adsorbate-free Mo (110) facet, surface Mo atom (bonded to 10 Mo, and to C of the adsorbate; 0.1 Å above the adsorbate-free surface's top heavy atom; one of 2 alike) beside intact adsorbed C2H4, coverage 0.89 per nm² | PBEsol ΔSCF on r²SCAN+rVV10 geometries (remark: at best metastable, as a reacted form is lower) | Mo 3d5/2 core-electron binding energy (CEBE) from E_F on a scale anchored to one measured line 227.77 eV | Mo 3d5/2 binding energy shift relative to the substrate peak -0.13 eV